DFT results

arsenopyrite-type cobalt diantimonide / PBEsol / shortest interatomic distance involving Co 2.479 Å